Calculated properties

Compound & Space group & Theory & Result \\
\hline
monoclinic C15H17NO3 & P2_1 & r²SCAN+rVV10 & 2p-projected electron count per C site in the occupied bands 2.8; normalized first moment of the occupied C 2p projected density of states about the VBM -4.78 eV; 1s-projected electron count per H site in the occupied bands 0.7; normalized first moment of the occupied H 1s projected density of states about the VBM -5.32 eV; 2p-projected electron count per O site in the occupied bands 4.4; normalized first moment of the occupied O 2p projected density of states about the VBM -3.75 eV \\
TiV2C2 & R-3m & r2SCAN & 3d-projected electron count per Ti site in the occupied bands 2.8; 3d-projected electron count per V site in the occupied bands 3.8; centroid of the occupied V 3d PDOS (EF = 0) -2.45 eV; 2p-projected electron count per C site in the occupied bands 3.3; centroid of the occupied C 2p PDOS (EF = 0) -4.08 eV \\
monoclinic Tl3Sb2AsTe6 & C2/m & r²SCAN+rVV10 & 6s-projected electron count per Tl site in the occupied bands 1.9; normalized first moment of the occupied Tl 6s projected density of states about the VBM -5.32 eV; 6p-projected electron count per Tl site in the occupied bands 1.2; normalized first moment of the occupied Tl 6p projected density of states about the VBM -4.25 eV; 5s-projected electron count per Sb site in the occupied bands 1.9; normalized first moment of the occupied Sb 5s projected density of states about the VBM -8.88 eV \\
orthorhombic BaIn2Si2 & Cmcm & r2SCAN & 3p-projected electron count per Si site in the occupied bands 3.1; centroid of the occupied Si 3p PDOS (EF = 0) -3.27 eV \\